DFT results

Co2Mo2Zr3Si2 (space group #4) / r2SCAN / theoretical density 7.42 g cm⁻³ / energy relative to competing phases 74 meV atom⁻¹ / cohesive energy 5.76 eV/atom / electronic DOS g(E_F) 0.52 per eV per atom
AuMnF3 (space group #51) / r2SCAN+U / theoretical density 6.26 g cm⁻³ / energy relative to competing phases 259 meV atom⁻¹
WLaSr3N5 (space group #14) / r2SCAN / theoretical density 5.93 g cm⁻³ / energy relative to competing phases 50 meV atom⁻¹ / cohesive energy 5.33 eV/atom
Ca5As8 (space group #12) / r2SCAN / theoretical density 4.01 g cm⁻³ / energy relative to competing phases 14 meV atom⁻¹ / cohesive energy 3.56 eV/atom
Si4CN4 (space group #33), spin-restricted / r2SCAN / theoretical density 3.14 g cm⁻³ / cohesive energy 6.06 eV/atom
Cu2Eu3Se4 (space group #164) / r2SCAN / theoretical density 6.83 g cm⁻³ / energy relative to competing phases 106 meV atom⁻¹ / cohesive energy 4.25 eV/atom / electronic DOS g(E_F) 0.07 per eV per atom
Sn4Sc3B (space group #5) / r2SCAN / theoretical density 6.02 g cm⁻³ / energy relative to competing phases 90 meV atom⁻¹ / cohesive energy 4.43 eV/atom / electronic DOS g(E_F) 0.46 per eV per atom
MgSO3·5H2O (space group #2) / r2SCAN+rVV10 / theoretical density 1.91 g cm⁻³ / energy relative to competing phases 34 meV atom⁻¹ / cohesive energy 3.87 eV/atom
AlRu2Y2 (space group #71) / r2SCAN / theoretical density 6.75 g cm⁻³ / energy relative to competing phases -10 meV atom⁻¹ / cohesive energy 5.39 eV/atom / electronic DOS g(E_F) 0.68 per eV per atom
TiAl2MgO6 (space group #148) / r2SCAN / theoretical density 3.95 g cm⁻³ / energy relative to competing phases 37 meV atom⁻¹ / cohesive energy 6.30 eV/atom
IrMgAs2Se6 (space group #4) / r2SCAN+rVV10 / theoretical density 6.03 g cm⁻³ / energy relative to competing phases 80 meV atom⁻¹ / cohesive energy 3.62 eV/atom
TaHfN3 (space group #191) / r2SCAN / theoretical density 8.96 g cm⁻³ / energy relative to competing phases 192 meV atom⁻¹ / cohesive energy 7.10 eV/atom / electronic DOS g(E_F) 0.15 per eV per atom